Computed values

the gas-phase protolysis MoO(NH2)3Cl + NH3 → MoO(NH2)4 + HCl | collision-limit rate theory on ωB97M-V//ωB97X-D3(BJ) (remark: this method missed its lab check on rates; no saddle was found, and the real rate may be far lower) | log10 of an upper limit on the rate constant (cm³ molecule⁻¹ s⁻¹) at 100 °C in the high-pressure limit: -23.6 | log10 of an upper limit on the rate constant (cm³ molecule⁻¹ s⁻¹) at 200 °C in the high-pressure limit: -20.6 | log10 of an upper limit on the rate constant (cm³ molecule⁻¹ s⁻¹) at 300 °C in the high-pressure limit: -18.5 | log10 of an upper limit on the rate constant (cm³ molecule⁻¹ s⁻¹) at 400 °C in the high-pressure limit: -17.1
a-In–Ga–Zn–O with cation ratio In:Ga:Zn = 2:1:1, O atom (bonded to 1 In and 3 Zn at 1.89 to 2.25 Å), quenched sample no. 8, free of defects | HSE06 on r2SCAN geometries (remark: such values missed their lab check; a learned potential made the glass) | ¹⁷O quadrupole coupling constant (C_Q): 1.48 MHz
N substituting for O at the head-to-tail 90° (101) domain wall in tetragonal PbTiO3, q = -1, defect site (0.5, 0, 0.5) in the nonpolar parent cell, 89 Å² of wall per defect | r2SCAN+rVV10 | smallest N bond length, most stable domain-wall configuration: 1.93 Å | Bader partial charge of the nitrogen atom at its most favorable site at the domain wall: -1.50 e | shortest bond distance around N in the more stable domain: 1.93 Å | Bader charge on N in the energetically favoured domain: -1.50 e
TiTaN2 (#141), platinum diffusion via vacancies, ordered compound, not a random alloy, X_N–V_N pair (X = migrating atom) | RPBE on r2SCAN geometries (remark: not checked against measurements) | vacancy–solute binding energy, positive for attraction: 0.43 eV
the aqueous oxidation of the Si-C bond of Si(OSiH3)(OH)2-CH3 (a cluster model of a low-k organosilicate) by H2O2 with F⁻, 3 further explicit waters, etchant at 1 mol/L, its parts already together, multistep oxidation | r2SCAN-D4/SMD//B3LYP-D4 (remark: this method missed its lab check) | reactant-complex free energy at 25 °C, referenced to the free reactants: 1.2 kJ mol⁻¹ | Gibbs free energy of the first transition state (Si-O bond formation and H transfer) relative to the separated reactants at 25 °C: 72.0 kJ mol⁻¹ | G_rel of the intermediate (adduct, 25 °C, separated reactants as reference): 59.1 kJ mol⁻¹ | Gibbs energy of the second transition state relative to the separated reactants (C-O forms, Si-C breaks, O-O breaks and 2 H transfers, 25 °C): 106.0 kJ/mol | Gibbs energy ΔG of the post-reactive complex relative to the reactants at infinite separation (25 °C): -333.0 kJ mol⁻¹
diamond (C), S_C-Be_C, ground-state structure at each charge state q | DD-r2SCAN | relaxation volume in charge state -1 with the Fermi level at the valence band maximum: 11.1 Å^3 | relaxation volume for q = -1, EF at the CBM: 10.3 Å^3 | minimum dE_f/dε over defect orientations for biaxial tensile strain in the (001) plane, q = -1, EF at the VBM: -704 meV/% | max. slope of formation energy vs. (001) biaxial tensile strain across orientational variants of the defect, q = -1, EF = VBM: -522 meV/% | dE_f/dε for uniaxial stress ∥ [110] (ε > 0 in tension, q = -1, EF = E_VBM, min. over orientations): -448 meV/% | strain coefficient of the formation energy (tension positive) for uniaxial loading along [110] with free lateral relaxation, most positive over orientations, charge -1, Fermi level at EV: -249 meV/%
a-In–Ga–Zn–O with cation ratio In:Ga:Zn = 3:1:1, In atom (bonded to 5 O; 2.67 Å from the defect) at an O vacancy holding two H (charge +2; as one H on metal and a hydroxyl; the missing O was bonded to 1 In and 2 Ga; nearest metals Ga at 1.9 Å, Ga at 2.2 Å, In at 2.8 Å, In at 3.4 Å and In at 3.5 Å) | r²SCAN (remark: not checked against measurements; a learned potential made the glass; without the cell's charged background, about 0.2 eV higher per unit of positive charge; with the core hole its sign may differ) | initial-state In 1s core-level shift (CLS) from the mean In binding energy in the defect-free film: 0.20 eV | initial-state ΔBE(In 1s) vs. the same atom without the defect: 0.46 eV
H interstitial in a TiN(001)/monoclinic HfO2(010)/TiN(001) stack containing 7.5 additional O per nm², embedded 3.9 Å in the electrode at interface 2, 9.4×10¹³ cm⁻² | LAK (remark: one site in one model; only metastable here) | qB(H), the net Bader charge: 0.21 e